{"compound": "HfTe(11-20)", "space_group": "#187", "system": "slab thickness = 5.5 Å", "method": "HSE06", "remark": "doubtful: it includes the strain energy of another functional's geometry", "surface energy per unit area [J m⁻²]": 0.99}
{"compound": "BaMg2FeH8", "space_group": "P-3m1", "system": "(10-10) surface, 11.7 Å film", "method": "LDA", "surface energy per unit area [J m⁻²]": 0.61}
{"compound": "Al3CoNiRh(11-20)", "space_group": "#156", "system": "slab thickness = 4.1 Å", "method": "optB88-vdW", "remark": "doubtful: it includes the strain energy of another functional's geometry", "surface energy per unit area [J m⁻²]": 1.98}
{"compound": "Se3Ti2(10-11)", "space_group": "#167", "system": "slab thickness = 10.3 Å", "method": "HSE06", "remark": "doubtful: it includes the strain energy of another functional's geometry", "surface energy per unit area [J m⁻²]": 0.76}
{"compound": "CaCu2Si", "space_group": "P63/mmc", "system": "(10-10) surface, 3.5 Å film", "method": "r²SCAN", "surface energy per unit area [J m⁻²]": 1.46}
{"compound": "CSi5Sn2(010)", "space_group": "#8", "system": "slab thickness = 9.6 Å", "method": "LDA", "remark": "doubtful: it includes the strain energy of another functional's geometry", "surface energy per unit area [J m⁻²]": 1.30}
{"compound": "Ag2CoCu2(101)", "space_group": "#139", "system": "slab thickness = 8.1 Å", "method": "EAM (force field)", "surface energy per unit area [J m⁻²]": 1.47}
{"compound": "CHf2Zn(11-20)", "space_group": "#166", "system": "slab thickness = 4.9 Å", "method": "PET-MAD-S 1.6 (machine-learned potential)", "surface energy per unit area [J m⁻²]": 2.40}